At the rev-vdW-DF2//r²SCAN+rVV10 level, adsorbed XeF₂ on an isolated S-deficient MoS₂ monolayer, one out of every 16 upper-face S atoms being absent (coverage 0.72 per nm², reacted: split into Xe (unbound), F (on S) and F (on Mo), 2 Xe-F bonds opened) (remark: not checked against measurements; other products may be lower) shows a reactive adsorption energy E_ads vs. gas-phase adsorbate (more negative = stronger binding) of -3.25 eV.
According to ωB97M-V/SMD//B3LYP-D4, the aqueous cleavage of the Si-O bond of Si(OH)2-O in the ring Si(OH)2O(SiH2O)2 (a cluster model of strained SiO2) by water (in neat water with 3 additional explicit waters, associative route) (remark: this method missed its lab check) has a ΔE_elec of the product complex vs. separated reactants of -43.2 kJ/mol.
According to PBEsol, C atoms dispersed at random in the lattice interstices of ruthenium metal (Ru) (space group P6₃/mmc, no. 194) (12.0 for every 100 atomic sites of the perfect crystal) has a typical spacing from one carbon atom to the closest other carbon atom of 2.81 Å, a typical interatomic distance from carbon to the closest ruthenium atom of 1.98 Å and a typical spacing from one ruthenium atom to the closest other ruthenium atom of 2.60 Å.
At the scalar-relativistic CCSD(T) level, a free pair of neutral nitrogen and tungsten atoms (zero of energy at infinitely separated atoms, lowest electronic state obtained) (remark: not checked against measurements) shows an E_int at R = 0.2 Å of 8162.7 eV, an E_int at R = 0.25 Å of 4983.6 eV, an E_int at R = 0.3 Å of 3244.0 eV, an E_int at R = 0.35 Å of 2176.1 eV, an E_int at R = 0.4 Å of 1497.6 eV and an E_int at R = 0.45 Å of 1060.6 eV.
At the DD-PBE0 on HSE06 geometries level, a nitrogen–vacancy defect pair (NO–VO) in monoclinic zirconium dioxide (space group P2₁/c, no. 14) (charge 0, spin 1/2, on the O site with 4 Zr at a mean 2.21 Å and the O site with 3 Zr at a mean 2.09 Å, about C1 symmetry, nucleus: Zr with 7 O at 2.06 to 2.28 Å, 3.39 Å from the atom with the most spin) (remark: hardly checked against measurements for such a metal; much of the isotropic part may be the PAW potential's error; the isotropic part is numerically unsure by about 3 MHz; the orbital term is left out, and may be large; the isotropic part lacks core polarization) shows an isotropic ⁹¹Zr HFCC of -8.72 MHz.
According to RPBE, Si vacancy in PdSi (space group Pnma) (remark: the same calculation in r2SCAN missed its lab check on diffusion in compounds) has an energy barrier for migration in the a direction, Em of 1.03 eV, a Qa (E_f + Em), stoichiometric crystal at 300 °C of 1.77 eV, a migration energy along the b axis of 0.83 eV, an E_f + Em for diffusion along [010], stoichiometric crystal at 300 °C of 1.57 eV, an Em along c of 1.03 eV and an activation enthalpy for diffusion parallel to c, ΔHf + ΔHm, at stoichiometry and 300 °C of 1.77 eV.
According to r²SCAN+rVV10, a gain peak (mostly the antisymmetric C-H stretch of CH3 bonded to N; the higher in wavenumber of 2 such) in the infrared difference spectrum (after less before, reacting groups only, field normal to the surface, 20 cm-1 line width) of the step O-H* + SiMe2(NMe2)2 → O-SiMe(NMe2)2* + CH4 on α-cristobalite SiO₂(101) surface with 4.9 single silanol groups per nm² (in-plane cell area of 1.6 nm²) (remark: such values missed their lab check in r2SCAN+rVV10; the product may have lower forms) has a harmonic frequency ω of 3106 1/cm.
According to rev-vdW-DF2, the reaction SiH3I* → SiH3* + I* on Ni/Si-terminated NiSi(111) (remark: not checked against measurements) has a reaction energy E_rxn, non-interacting separate adsorbates of -1.36 eV.
According to scalar-relativistic Hartree-Fock, a free pair of neutral helium and zirconium atoms (lowest-lying state found, central collision (b = 0), energy in the centre-of-mass frame) (remark: not checked against measurements) has a r_min(E = 1000 eV) of 0.2561 Å and a r_min(E = 3000 eV) of 0.1446 Å.
At the optB88-vdW//rev-vdW-DF2 level, the reaction NbH3Cp2* + H* → NbH3(Cp)* + CpH* on Si-terminated NbSi2(10-12) (remark: this method puts whole depositions too far uphill; the surface itself rearranges) shows a reaction energy E_rxn, non-interacting separate adsorbates of -1.31 eV.
At the transition-state theory on optB88-vdW//r²SCAN+rVV10 level, the reaction [C2H5O]* + Mo(NtBu)2(NMe2)2 → NMe2* + [C2H5O]Mo(NtBu)2(NMe2) (Mo(NtBu)2(NMe2)2 = bis(tert-butylimido)bis(dimethylamido)molybdenum) at a full inhibitor layer of ethanol (bound by EtOH + OH* → C2H5O* + H2O; 5.4 per nm²) on amorphous Al2O3 with 7.2 OH per nm² (1.11 nm² cell, gas at 10 Pa) (remark: not checked against measurements; crowded by its periodic images; from a constrained structure, not a true saddle; one patch of a glass that a learned potential made; the constraint may raise the top; the products lie above the transition state; the slab has a lower form; with estimated vibrations) shows an activation energy for reaction out of the adsorbed state from the Arrhenius equation at 250 °C of 1.90 eV and a base-10 logarithm of the unimolecular rate constant from the adsorbed state in s⁻¹ at 250 °C of -8.1.
According to HSE06 on r²SCAN geometries, an O atom (bonded to 3 In and 1 Ga; 3.04 Å from the defect) at an O vacancy (charge +2; the missing O was bonded to 1 In and 2 Ga; nearest metals Ga at 2.1 Å, In at 2.4 Å, Ga at 2.6 Å, In at 3.3 Å and In at 3.3 Å) in amorphous oxide of In and Ga in the atomic ratio 2:1 (remark: such values missed their lab check; a learned potential made the glass; the sign means little, as η is near 1) has a ¹⁷O C_Q of -2.39 MHz.